Calculated properties

r²SCAN predicts that the (011) surface of AgGaTeSe (I212121) has an E_surf of 0.29 J/m2.
r²SCAN predicts that the (11-20) surface of TbPt3Zn2 (P63/mmc) has an E_surf of 1.46 J/m2.
r²SCAN predicts that a (131)-oriented arsenic pentaselenide surface (Fdd2) (remark: perhaps lowered by a distortion) has an E_surf of 0.21 J/m2.
r²SCAN predicts that a (10-11)-oriented CaAl2Sb2O7 surface (R32) (remark: may be polar) has an E_surf of 1.47 J/m2.
r2SCAN+rVV10 gives a (100)-oriented perovskite YVO3 surface (Pnma) an E_surf of 1.74 J/m2.
r²SCAN predicts that the (110) facet of CsBeScSe3 (cesium beryllium scandium selenide) (Cmcm) has an E_surf of 0.32 J/m2.
r²SCAN predicts that a (201)-oriented barium tritelluride surface (P-42_1m) (remark: perhaps lowered by a distortion) has an E_surf of 0.33 J/m2.
r²SCAN predicts that the (10-11) surface of Zr5Al3N (P63/mcm) has an E_surf of 1.90 J/m2.
r2SCAN+rVV10 gives the (010) surface of SbPS4 (P-1) an E_surf of 0.13 J/m2.
r²SCAN gives the (10-12) surface of CaIr3B2 (P6/mmm) an E_surf of 2.27 J/m2.
r2SCAN+rVV10 gives the (112) surface of chalcopyrite ZnSnP2 (I-42d) (remark: may be polar) an E_surf of 1.15 J/m2.
r²SCAN gives the (201) surface of CaLa2Bi2 (P4/mbm) an E_surf of 0.75 J/m2.
r²SCAN gives a (10-14)-oriented dolomite-type SrMg(CO3)2 surface an E_surf of 0.50 J/m2.
r²SCAN gives the (101) facet of Ba2Nb5O9 (barium niobium oxide) (P4/mmm) an E_surf of 1.48 J/m2.
r²SCAN gives the (311) facet of Nb3GaSi (niobium gallium silicide) (Cmmm) an E_surf of 2.31 J/m2.
r2SCAN+rVV10 predicts that a (111)-oriented Cs2TeSe4 surface (C2/m) has an E_surf of 0.34 J/m2.
r2SCAN+rVV10 predicts that a (101)-oriented Cs2(N3)Cl surface (P4/mbm) has an E_surf of 0.30 J/m2.
r²SCAN predicts that a (101)-oriented Cu2MnSiTe4 surface (I-42m) has an E_surf of 0.38 J/m2.
r²SCAN gives the (103) facet of ErMn2Ge2 (erbium manganese germanide) (I4/mmm) an E_surf of 1.02 J/m2.
r²SCAN predicts that a (100)-oriented wurtzite-derived Mg2SbN3 surface has an E_surf of 1.41 J/m2.
r²SCAN gives the (113) facet of CaRh5As3 (calcium rhodium arsenide) (Cmcm) an E_surf of 1.26 J/m2.
r²SCAN gives the (111) facet of Co3SnB (cobalt tin boride) (Pm-3m) an E_surf of 1.85 J/m2.
r2SCAN+rVV10 predicts that the (001) surface of LiYAsH (P4/nmm) (another cut) has an E_surf of 0.59 J/m2.
r2SCAN+rVV10 predicts that a (111)-oriented C18H5BO2NSClF10 surface (P-1) has an E_surf of 0.13 J/m2.
r2SCAN+rVV10 predicts that a (11-21)-oriented Hg3Te2S surface (P3m1) has an E_surf of 0.27 J/m2.
r²SCAN gives a (311)-oriented dititanium carbide surface (Fd-3m) an E_surf of 2.63 J/m2.
r²SCAN predicts that the (021) facet of GdNi2B2 (gadolinium nickel boride) (C2/c) has an E_surf of 1.86 J/m2.
r²SCAN predicts that the (001) facet of Ca4Bi2O (calcium bismuth oxide) (I4/mmm) has an E_surf of 0.42 J/m2.
r²SCAN gives the (001) surface of FeNi5P (P4/mmm) an E_surf of 2.03 J/m2.
r²SCAN gives a (011)-oriented theta-iron carbide surface an E_surf of 2.01 J/m2.
r2SCAN+rVV10 predicts that a (11-21)-oriented ZnAlSbTe surface (P3m1) (remark: may be polar) has an E_surf of 0.70 J/m2.
r²SCAN predicts that a (10-10)-oriented Ta2AlC MAX phase surface has an E_surf of 2.25 J/m2.